Calculated properties

Calculations on HF-induced splitting of In(OH)2(H2O)-NHIn(OH)2(H2O) (InN model cluster) at its In–N bond with H3O⁺ as co-reactant under aqueous conditions (1 M pre-complexed etchant, +3 explicit H2O, new metal-ligand bond forms first) with ωB97M-V/C-PCM//B3LYP-D4 (remark: this method missed its lab check; the metal has fewer neighbors than in many solids, so may react far more easily than its film; the metal may hold too few waters; ωB97M-V's barriers on metals are below measured ones; forms with a further bridge, which can be much lower, were left out) yield a Gibbs energy of activation at 25 °C taken as the largest increase from the reactants or any preceding minimum of 94.5 kJ/mol and a log₁₀(k_TST/s⁻¹) per bond (25 °C, [preassociated etchant] = 1 M) of -3.8. Calculations on the aqueous cleavage of the Si-O bond of Si(OH)3-OSi(OH)2F (a cluster model of SiO2) by OH⁻ (3 further explicit waters, etchant at 1 mol/L, an alternative to the lowest path found, associative path) with ωB97M-V/SMD//B3LYP-D4 (remark: this method missed its lab check) yield a Gibbs energy of activation at 25 °C taken as the largest increase from the reactants or any preceding minimum of 68.4 kJ/mol. With ωB97M-V/C-PCM//B3LYP-D4, we obtain for the HF-assisted H2O2 oxidation of the Si-Si bond of the Si model cluster SiHF2-SiH3 in aqueous solution (stepwise oxidation mechanism, with 3 additional explicit waters, etchant as a preformed complex at 1 M) (remark: this method missed its lab check) a Gibbs energy of activation at 25 °C taken as the largest increase from the reactants or any preceding minimum of 68.9 kJ/mol and a log₁₀(k_TST/s⁻¹) per bond (25 °C, [preassociated etchant] = 1 M) of 0.7. Calculations on the aqueous cleavage of the Si-Ge bond of SiH(GeH3)(OH)-GeH3 (a cluster model of SiGe) by acid hydrolysis with H3O⁺ (3 further explicit waters, etchant at 1 mol/L, direct path with no adduct) with r²SCAN-D4/SMD//B3LYP-D4 (remark: this method missed its lab check; probably too high, as the hydronium must stay beside the bond; ωB97M-V's barriers for Ge and SiGe are far above those from measured etch rates) yield a Gibbs energy of activation at 25 °C taken as the largest increase from the reactants or any preceding minimum of 132.7 kJ/mol and a base-10 logarithm of the per-bond Eyring rate in s⁻¹ at 25 °C and an etchant concentration of 1 mol L⁻¹ of -10.5. Calculations on Si-N bond breaking by H2O, with assistance from H3PO4, in the water-solvated Si(OH)3-N(CH3)SiH3 cluster model of SiCN (3 additional explicit H₂O, etchant at 1 mol L⁻¹, associative reaction path) with ωB97M-V/SMD//B3LYP-D4 (remark: this method missed its lab check; another of the molecules may react from a side branch more easily; ωB97M-V's Si-N barriers are far below those from measured etch rates) yield a Gibbs energy of activation at 25 °C taken as the largest increase from the reactants or any preceding minimum of 31.6 kJ/mol, a base-10 logarithm of the per-bond Eyring rate in s⁻¹ at 25 °C and an etchant concentration of 1 mol L⁻¹ of 7.3 and a log_10 of the per-bond second-order Eyring rate constant (M⁻¹ s⁻¹) at 25 °C in the dilute limit of 7.3. Calculations on the rupture of the Si–N linkage of Si(NHSiH3)2F-NHSiH3, a molecular model of silicon nitride, by HF together with H3PO4 in aqueous medium (3 additional explicit water molecules, 1 M preassociated etchant, associative pathway) with PBE0-D3(BJ)/SMD//B3LYP-D4 (remark: this method missed its lab check; another of the molecules may react from a side branch more easily; rough, as its top isn't a saddle; ωB97M-V's Si-N barriers are far below those from measured etch rates) yield a Gibbs energy of activation at 25 °C taken as the largest increase from the reactants or any preceding minimum of 39.3 kJ/mol and a log₁₀(k_TST/s⁻¹) per bond (25 °C, [preassociated etchant] = 1 M) of 5.9. With ωB97M-V/SMD//B3LYP-D4, we obtain for the water-mediated scission of the Si–O bond in the silicon model cluster SiH2(SiH3)–OH in the aqueous phase (microsolvated by 3 additional waters, in pure water, direct adduct-free channel, not the lowest channel located) (remark: this method missed its lab check) a Gibbs energy of activation at 25 °C taken as the largest increase from the reactants or any preceding minimum of 95.9 kJ/mol. With ωB97M-V/SMD//B3LYP-D4, we obtain for the aqueous oxidation of the Si-P bond of SiH2(OH)-PH2 (a cluster model of phosphorus-doped silicon) by H2O2 with HCl (+3 explicit H2O, [etchant] = 1 mol/L, preassociated, alternative to the lowest path, stepwise oxidation) (remark: this method missed its lab check) a Gibbs energy of activation at 25 °C taken as the largest increase from the reactants or any preceding minimum of 100.6 kJ/mol.